Computed values

Ba2EuSbO6 (Fm-3m, no. 225), U: 5, valence: 3
functional: r2SCAN+U, with Eu³⁺ and U = 5 eV
position of the highest filled 4f level by r2SCAN+U: -3.1 eV
position of the lowest empty 4f level by r2SCAN+U: 2.6 eV

Eu2Ti2O7 (C2/m, no. 12), U: 5, valence: 3
functional: r2SCAN+U, with Eu³⁺ and U = 5 eV
position of the highest filled 4f level by r2SCAN+U: -3.5 eV
position of the lowest empty 4f level by r2SCAN+U: 2.4 eV

EuBi2O4Cl (P4/mmm), U: 5, valence: 3
functional: r2SCAN+U, with Eu³⁺ and U = 5 eV
position of the highest filled 4f level by r2SCAN+U: -3.4 eV
position of the lowest empty 4f level by r2SCAN+U: 2.3 eV

Eu4Ti3O10 (I4/mmm, no. 139), U: 5, valence: 2
functional: r2SCAN+U, with Eu²⁺ and U = 5 eV
position of the highest filled 4f level by r2SCAN+U: 2.0 eV
position of the lowest empty 4f level by r2SCAN+U: 12.5 eV

NdNbO4 (C2/c), U: 5, valence: 3
functional: r2SCAN+U, with Nd³⁺ and U = 5 eV
position of the highest filled 4f level by r2SCAN+U: -1.9 eV
position of the lowest empty 4f level by r2SCAN+U: 5.0 eV

Eu2IrH6Cl (R-3m, no. 166), U: 5, valence: 2
functional: r2SCAN+U, with Eu²⁺ and U = 5 eV
position of the highest filled 4f level by r2SCAN+U: 1.1 eV
position of the lowest empty 4f level by r2SCAN+U: 11.5 eV